When a freestanding sheet of Zr2TiSe6 is calculated with PET-MAD-S 1.6 (machine-learned potential) (remark: doubtful: the cell and its end members may not have kept one structure), the ΔE_mix vs. isostructural 2D TiSe2 and 2D ZrSe2 is 19.29 meV per atom.